| Compound | System | Theory | Remark | Result |
|---|---|---|---|---|
| substrate-free HfO2 film with a thickness of 2 cation layers, cut parallel to the (010) plane of the polar Pca21 crystal | polar axis c, bare | r²SCAN+rVV10 | not checked against measurements | mean cation Bader charge in cation layer 1 (counted from the surface, mean of both faces) 2.55 e |
| reaction Ru(acac)* → Ru(CH3C(O)CHC(CH2)O)* + H* on Ru(0001) | acac: acetylacetonate | r²SCAN+rVV10//rev-vdW-DF2 | the same calculation in rev-vdW-DF2 missed its lab check | activation barrier from the adsorbed reactant 0.08 eV |
| F⁻-induced B–N bond scission in the SiBN model cluster B(OH)2-NHSiH3 in water | 3 further explicit waters, etchant at 1 mol/L, associative path | DLPNO-CCSD(T)/CBS//B3LYP-D4 plus ωB97M-V/SMD solvation | this method missed its lab check; in ωB97M-V/SMD it lies below a neighboring minimum, so is no barrier from that side | Gibbs energy of the second transition state relative to the separated reactants (H transfer, 25 °C) 70.0 kJ/mol |
| aqueous [FeF4(H2O)2]⁻ ion | octahedral, sextet | B3LYP-D4/C-PCM with no outer waters | - | shortest bond length from Fe to F 1.892 Å; longest bond length from Fe to F 1.909 Å; bond length from Fe to water 2.248 Å |
| MgO | Cr atom occupying a Mg lattice site | HSE06 | less sure for a partly filled d or f shell; the host's gap may be too narrow; this method missed its lab check | transition level above valence band (+2/+1) 0.55 eV; transition level below conduction band (+2/+1) 5.99 eV; transition level above valence band (+1/0) 4.46 eV; transition level below conduction band (+1/0) 2.08 eV |
| hydroxylated monoclinic ZrO2 (-111) surface with a bridging OH density of 4.5 nm⁻² | reaction O-[C4H12NSi]* + MoO2Cl2 → O-MoOCl2(O[C4H12NSi])* at a full inhibitor layer of bis(dimethylamino)dimethylsilane (bound by SiMe2(NMe2)2 + H* → SiC4H12N* + C2H7N; 2.3 per nm²), less one molecule per cell,, 1.33 nm² cell | optB88-vdW//r²SCAN+rVV10 | not checked against measurements | transition-state energy (relative to the separated reactants) 0.50 eV; activation barrier (from the adsorbed state) 3.07 eV |
| Zn(C2H5)2* fragmentation step giving Zn(C2H5)* + C2H5* on an Co(0001) slab | - | harmonic transition-state theory on rev-vdW-DF2 | this method missed its lab check on barriers; it probably has a faster way to split; no saddle, as the path falls straight to the products; a reactant or product has no intact minimum | log10 of the backward rate constant in s⁻¹ (300 °C, per site at unit coverages) 6.0 |
| GaN(0001), with three Cl for every four top Ga atoms | 1.05 nm² cell | r²SCAN+rVV10 | the polar slab has an unscreened field | highest occupied level of the slab (relative to vacuum) -7.92 eV; lowest unoccupied level of the slab (relative to vacuum) -4.89 eV |
| hexagonal close-packed Pb | - | r²SCAN with spin–orbit coupling | not checked against measurements; the phonons aren't converged; the lattice has imaginary phonons at 295 K in one or more functionals | product ρλ of resistivity and mean free path (constant mean free path, along a) 9.28 ×10⁻¹⁶ Ω m²; product ρλ of resistivity and mean free path (constant mean free path, along c) 9.10 ×10⁻¹⁶ Ω m²; product ρλ of resistivity and mean free path (constant mean free path, averaged over directions) 9.22 ×10⁻¹⁶ Ω m² |
| am-Ga2O3 | O atom (bonded to 3 Ga; 3.06 Å from the defect) at an O vacancy (charge +2; the missing O was bonded to 3 Ga; nearest metals Ga at 1.9 Å, Ga at 2.0 Å, Ga at 2.1 Å, Ga at 2.7 Å and Ga at 2.9 Å) | HSE06 on r²SCAN geometries | such values missed their lab check; a learned potential made the glass | quadrupole coupling C_Q of ¹⁷O 5.63 MHz |
| clean TiN(100) vs. a-SiO2 with 4.1 OH/nm² | initial uptake of pentakis(dimethylamido)tantalum with no inhibitor, precursor at 10 Pa | transition-state theory on optB88-vdW//r²SCAN+rVV10 (no better than guessing on published processes) | r2SCAN+rVV10 missed its lab check on sticking probabilities; first steps on ideal surfaces, not a film's selectivity; one patch of a glass that a learned potential made; the limits are for a further step that takes 1 s or no time; the slab has a lower form; this approach missed its lab check on selectivity | lower limit of log10 of the uptake rate on TiN(100) over that on SiO2 (150 °C) -3.9; lower limit of log10 of the uptake rate on TiN(100) over that on SiO2 (250 °C) -7.4; lower limit of log10 of the uptake rate on TiN(100) over that on SiO2 (350 °C) -9.7; upper limit of log10 of the uptake rate on TiN(100) over that on SiO2 (150 °C) 0.0; upper limit of log10 of the uptake rate on TiN(100) over that on SiO2 (250 °C) -2.6; upper limit of log10 of the uptake rate on TiN(100) over that on SiO2 (350 °C) -3.6 |
| SiN:H (amorphous, H content 20 at.%, model Si44N62H26) | one CO molecule, at one cell's bottleneck, in a ring of 9 Si and 9 N atoms, centred 1.87 Å from the nearest atom of the undisturbed glass, closest contact C to H 1.84 Å | r²SCAN on r²SCAN+rVV10 geometries | not checked against measurements; the glass is a bond-switching model; for the intact gas, which may also react with the glass | barrier to permeation (highest point of the easiest path through the glass, relative to the free gas) 1.24 eV; barrier to diffusion (highest point of the easiest path through the glass, relative to the lowest site) 1.45 eV |